DFT results

With AMSET without the carriers' screening of phonons (r²SCAN's bands fitted to HSE06's, with spin-orbit coupling), we obtain for orthorhombic CuSbSeTe (space group Pnma) (temperature: 600, bands: hse06, carriers: holes, doping: 19) a mobility of holes at 600 K by AMSET of 16 cm²/(V s), a mobility of holes at 600 K by AMSET along the second-best axis of 15 cm²/(V s), a share of polar phonons in the pure crystal's scattering of holes at 600 K of 95 %, a rate at which polar phonons scatter holes in the pure crystal at 600 K of 96.7 per ps, a mobility with 10¹⁹ holes per cm³ at 600 K by AMSET of 15 cm²/(V s) and a conductivity with 10¹⁹ holes per cm³ at 600 K by AMSET of 24 S/cm.